Computed values

monoclinic MnB2O4 (C2/c); HSE06 hybrid DFT; computed least direct gap 5.89 eV
monoclinic Sr2PtAu (P2_1/m); r2SCAN meta-GGA; unscreened plasma energy of free electrons 3.99 eV; least unscreened plasma energy over polarisations 3.14 eV; lowest plasmon 1.19 eV; width of clear window above plasmon 0.00 eV; sunlight absorbed by an opaque piece 54 %; daylight through a 10 nm film 36 %
hexagonal BaPtAl9 (P6_3/mmc); r2SCAN meta-GGA; states at Fermi level with spin-orbit coupling 0.26 per eV per atom
tetragonal LiV4Ru5 (P4/mmm); r2SCAN meta-GGA; interband ε2 (3 eV) 30; interband ε2 (5 eV) 11